Crystal	Case	Functional	Remark	Initial-state ΔBE(Ga 1s) vs. the Ga mean in the defect-free film [eV]	Initial-state Ga 1s core-level binding energy shift relative to the same atom in the defect-free structure [eV]
amorphous Ga-Zn-O with Ga:Zn = 5:1	Ga atom (bonded to 5 O; 3.86 Å from the defect) at an O vacancy (charge 0; the missing O was bonded to 2 Ga and 1 Zn; nearest metals Ga at 1.3 Å, Zn at 1.8 Å, Ga at 2.4 Å, Ga at 2.9 Å and Zn at 3.5 Å)	r2SCAN meta-GGA	not checked against measurements; a learned potential made the glass; with the core hole its sign may differ	0.05	-0.11
amorphous Ga-Zn-O with Ga:Zn = 2:1	Ga atom (bonded to 4 O; 3.57 Å from the defect) at an O vacancy holding two H (charge +2; as one H on metal and a hydroxyl; the missing O was bonded to 2 Ga and 2 Zn; nearest metals Ga at 1.7 Å, Ga at 2.3 Å, Zn at 2.4 Å, Zn at 2.5 Å and Ga at 3.5 Å)	r2SCAN meta-GGA	not checked against measurements; a learned potential made the glass; without the cell's charged background, about 0.2 eV higher per unit of positive charge; with the core hole its sign may differ	0.65	0.08